Computed values

MoGeO2 in C2/m, #12, -3% equibiaxial strain in (010), other strain components zero
functional: PBEsol+DMFT
calculated band gap E_g: 0.0 eV

BaMn2P2O in P4/mmm, #123
functional: PBEsol+DMFT
calculated band gap E_g: 0.0 eV

Ta2NbTiS8 in Pmm2, #25
functional: DFT (LDA)
calculated band gap E_g: 0.0 eV

Li2YSbSe4 in P2/m, #10
functional: hybrid DFT (HSE06)
calculated band gap E_g: 1.6 eV

NaSr2CsCl6 in R3, on the lattice of NaSr2TlCl6
functional: DFT (r2SCAN)
calculated band gap E_g: 5.8 eV

BaO in P63mc, #186
functional: DFT (PBEsol)
calculated band gap E_g: 2.2 eV
lab value: BaO (rocksalt, Fm-3m): band gap = 4.0 eV

CuSeO3 in P-1, #2, at 6 gigapascals
functional: rVV10
remark: not the ground state
calculated band gap E_g: 0.0 eV
lab value: CuSeO3 (phase not stated) at ambient pressure: band gap = 3.9 eV

Ti3Zn2Ga in P4/mmm, #123, +1.5% isotropic strain within the (001) plane
functional: HISS
calculated band gap E_g: 0.0 eV

CsRbH4N2 in Pm, #6, -3% isotropic strain within the (001) plane
functional: DFT (PBEsol)
calculated band gap E_g: 2.0 eV

VWRuC in P-6m2, #187
functional: hybrid DFT (HSE06)
calculated band gap E_g: 0.0 eV

Fr2NaGaCl6 in Fm-3m, #225
functional: r2SCAN+D3(BJ)-ATM
calculated band gap E_g: 3.4 eV

ε-Ag3Sn, uniaxially strained by -1.5% along [010]
functional: DFT (PBEsol)
calculated band gap E_g: 0.0 eV
lab value: unstrained Ag3Sn (Pmmn): band gap = 0 eV (a metal, no gap)